First-principles data

D019 Cd3Mg | r²SCAN | N(E_F) 0.28 per eV per atom
Al4Pd2La3 (C2/m, #12) | r²SCAN | N(E_F) 0.71 per eV per atom